Compound, Case, Theory, Remark, Isotropic HFCC of ²⁹Si [MHz], ²⁹Si anisotropic HFCC A_aniso (A∥ = A_iso + 2A_aniso) [MHz]
β-Si3N4, "Rh interstitial, charge +2, spin 1/2, about Ci symmetry, nucleus: Si with 4 N at 1.70 to 1.78 Å, 2.81 Å from the atom with the most spin, mean of 2 alike", DD-PBE0 on HSE06 geometries, the isotropic part lacks core polarization, -0.32, -0.72
4H-SiC, "Ta on the Si site, 4H polytype, charge -1, spin 1, on the quasi-cubic site of Si, about C3v symmetry, nucleus: Si with 4 C at 1.84 to 1.92 Å, 2.89 Å from the atom with the most spin, mean of 3 alike", HSE06, the isotropic part lacks core polarization, -26.6, -0.45
diamond cubic Si, "O–Se complex (O_i–Se_Si), charge +1, spin 1/2, about Cs symmetry, nucleus: Si with 4 Si at 2.35 to 2.36 Å, 5.83 Å from the atom with the most spin, mean of 2 alike", PBEsol on HSE06 geometries, probably depends on the cell's size; the isotropic part lacks core polarization, -19.6, -0.57